amorphous In-Zn oxide (In:Zn = 1:3), Zn atom (with a share of the trapped electrons; neighbours O at 1.95, 2.04 and 2.11 Å; nearest metal Zn at 2.48 Å; 1.89 Å from the defect) at an O vacancy holding one H (charge -1; as H on metal; the missing O was bonded to 1 In and 3 Zn; nearest metals Zn at 1.9 Å, Zn at 2.0 Å, Zn at 2.1 Å, In at 2.1 Å and Zn at 3.0 Å) by LAK ΔSCF on r²SCAN geometries (remark: not checked against measurements; a learned potential made the glass; it may ionize in a larger cell; metals trap two of the electrons, and in HSE06 such forms are almost never as stable as charge +1; without the cell's charged background, about 0.2 eV higher per unit of positive charge) -> ΔBE(Zn 2p) relative to the Zn mean in the defect-free film -0.12 eV
hydrogenated a-SiCN containing 39 atom % H (Si36N22C28H54 supercell), reaction Si-C + HCl → Si-Cl + H-C of one molecule with one Si-C bond, at one 1.85 Å bond picked as typical, with the attacked Si bonded to 1 H, 1 N and 2 C, and the leaving C to 1 H and 3 Si at angles of 106°, 110° and 116° to the bond by r²SCAN+rVV10 (remark: this method missed its lab check on reaction energies; the glass is a bond-switching model) -> product-state energy with the free molecule plus empty glass as the zero of energy (negative = more stable) 0.88 eV
the gas-phase reaction Mg(OtBu)2 + H2O → Mg(OH)(OtBu) + tBuOH by ωB97M(2)//PBE0-D3(BJ) (remark: not checked against measurements; the saddle lies below the separated products; the reactants first form a complex; the barrier from the reactants' complex may be much higher) -> Δ‡H (one step, 298 K, from separated reactants) -79.9 kJ mol⁻¹
gas-phase reaction ZnH(iBu) → ZnH2 + Me2C=CH2 by PBE0-D3(BJ) (remark: not checked against measurements) -> one-step enthalpy of the transition state relative to the reactants at 298 K 164.3 kJ mol⁻¹, entropy change from reactants to transition state at 298 K and 1 bar, one step -8 J/(mol K)
α-Al2O3 (R-3c), C on Al's site, charge +2, spin 1/2, about C1 symmetry, nucleus: O with 3 Al at 1.77 to 1.86 Å, 2.73 Å from the atom with the most spin by r²SCAN on HSE06 geometries (remark: in a test radical the isotropic part was over 25% off the all-electron value) -> isotropic ¹⁷O HFCC -5.27 MHz, electron–nuclear dipolar coupling constant T for ¹⁷O (A∥ = A_iso + 2T) -5.57 MHz
clean molybdenum (110) surface, tetrakis(dimethylamido)hafnium adsorbed on a full inhibitor layer of trimethoxy(propyl)silane (bound by Si(nPr)(OMe)3 → SiC5H13O2* + CH2O* + ½ H2; 2.0 per nm²), less one molecule per cell,, 1.54 nm² cell by r²SCAN+rVV10 (remark: not checked against measurements) -> molecular ΔE_ads (negative for binding) -0.94 eV
Hf(NMe2)4 adsorbed on bare InP(110), coverage 0.68 per nm², intact by RPBE-D3//r²SCAN+rVV10 (remark: the same calculation in r2SCAN+rVV10 missed its lab check) -> electronic adsorption energy ΔE_ads, exothermic negative -1.49 eV
IrAl (Pm-3m), interstitial O, most stable site, O next to 2 Al and 2 Ir by DFT-r2SCAN (remark: the real crystal is probably full of vacancies, unlike this ideal one) -> Bader charge on O -1.43 e, V_Bader(O) 8.9 Å3
V substituting for W in amorphous WN, mean over sites by PBEsol on r²SCAN geometries (remark: not checked against measurements; a learned potential made the glass; sites were chosen for an easy hop of the host's atom) -> defect-pair binding energy with a neighbouring V_W (positive: attractive, negative: repulsive) -0.22 eV, ΔE‡ for the hop into a neighboring W vacancy 0.73 eV, relative activation energy for vacancy hopping vs W (barrier difference less binding) -0.24 eV
Al(CH3CH(CH2)CH3)2F adsorbed on Al/Ni-terminated NiAl(110) by optB88-vdW//rev-vdW-DF2 (remark: the same calculation in rev-vdW-DF2 missed its lab check on binding energies) -> Gibbs adsorption energy within the harmonic approximation at 200 °C and 10 Pa -0.44 eV, Gibbs adsorption energy within the harmonic approximation at 300 °C and 10 Pa -0.15 eV, Gibbs adsorption energy within the harmonic approximation at 400 °C and 10 Pa 0.15 eV
Li adatom on free-standing graphene with a hexavacancy (one six-membered ring missing) whose 6 rim atoms are replaced by N, where it lands, in a periodic sheet of 66 atoms by r²SCAN+rVV10 -> work function of the atom-bearing side 3.97 eV
m-ZrO2, V_Zr defect, net spin 1 μB at charge -3 and 0 μB at charge -4 by HISS (remark: one charge is never the lowest (negative U); such values missed their lab check) -> 0 K emission peak width (FWHM) for capture of a CBM electron by the -3 charge state 0.67 eV
gaseous Rh(CO)(CNMe), name: carbonyl(methyl isocyanide)rhodium by CCSD(T)//ωB97X-D3(BJ) (remark: not checked against measurements; a large triples correction) -> EA (adiabatic) 1.59 eV
interstitial O2 molecule in 2:1:3 amorphous In-Ga-Zn oxide (ratio In:Ga:Zn), at a site beside a void where it rests at charge 0 as a triplet O2 molecule, with O bonded to In at 2.63 Å, and O bonded to no metal by DD-PBE0 (remark: a learned potential made the glass; not checked against measurements, and a related check on crystals missed; one site in one model) -> effective correlation energy U 0.02 eV
reaction Ta(NH2)(Cp)* → Ta(Cp)* + NH2* on N-terminated ε-TaN(10-11) by rev-vdW-DF2 (remark: this method puts whole depositions too far uphill) -> ΔE_r (each adsorbed species calculated separately) -0.40 eV
amorphous SiO2 surface with an OH density of 4.1 nm⁻², reaction Ru(C6H6)(chd) → Ru(C6H6)* + chd (with further changes of bonds; Ru(C6H6)(chd) = (benzene)(1,3-cyclohexadiene)ruthenium), 1.45 nm² cell by r²SCAN+rVV10 (remark: one patch of a glass that a learned potential made; other bonds change too; the slab has a lower form) -> d_Ru-O (new bond, product state) 2.00 angstrom